DFT results

* Ba2HfO4 (I4/mmm): HSE06 calculated band gap 4.85 eV